{"compound": "monoclinic Sc8P3S4", "space_group": "C2/m, no. 12", "system": "neutral vacancy on the Sc sublattice (next to 1 P and 4 S), 30-atom cell, chemical potentials of the pure elements", "method": "PET-OMAD-S (machine-learned potential)", "defect formation energy [eV]": 2.46}
{"compound": "trigonal Si5C", "space_group": "P-3m1, no. 164", "system": "neutral vacancy on the Si sublattice (site 2 of 5), supercell of 36 atoms, under silicon-rich conditions", "method": "DFT (LDA)", "remark": "doubtful: it includes the strain energy of another functional's geometry", "defect formation energy [eV]": 2.08}
{"compound": "trigonal BaRhBiO6", "space_group": "P312, no. 149", "system": "neutral native Bi interstitial, 27-atom cell, chemical potentials of the pure elements", "method": "hybrid DFT (HSE06)", "remark": "doubtful: it includes the strain energy of another functional's geometry", "defect formation energy [eV]": -2.74}
{"compound": "Zr6RhAs2", "space_group": "P31m", "system": "neutral Zr vacancy (13-fold site), 27-atom cell, from the pure elements", "method": "r2SCAN+D3(BJ)-ATM", "defect formation energy [eV]": 3.07}
{"compound": "orthorhombic V2RhPt", "space_group": "Cmmm, no. 65", "system": "neutral antisite Pt on the Rh sublattice, 32-atom cell, chemical potentials of the pure elements", "method": "hybrid DFT (HSE06)", "remark": "doubtful: it includes the strain energy of another functional's geometry", "defect formation energy [eV]": -0.47}
{"compound": "orthorhombic Sc5GaN6", "space_group": "Pmmm, no. 47", "system": "neutral vacancy on the Sc sublattice (site 2 of 3), 48-atom cell, chemical potentials of the pure elements", "method": "r2SCAN+D3(BJ)-ATM", "defect formation energy [eV]": 10.28}
{"compound": "triclinic Mg5Zn4Al4", "space_group": "P-1, no. 2", "system": "neutral antisite Al on the Zn sublattice, 26-atom cell, chemical potentials of the pure elements", "method": "DFT (PBEsol)", "defect formation energy [eV]": 0.38}
{"compound": "orthorhombic MgHg4SeTe4", "space_group": "Imm2, no. 44", "system": "neutral vacancy on the Te sublattice (site 3 of 4), 30-atom cell, chemical potentials of the pure elements", "method": "OFR2", "remark": "doubtful: it includes the strain energy of another functional's geometry", "defect formation energy [eV]": 1.90}